Crystal & Space group & System & Method & DOS within ~0.2 eV of E_F [states/eV per atom] \\
\hline
(010) Al₆Cu₅Ni surface & Cmmm & 6.2 Å thick & HSE12s & 0.250 \\
(100) AgCuLa₂ surface & Pmn2₁ & 9.4 Å thick & DFT-HSE06 & 0.860 \\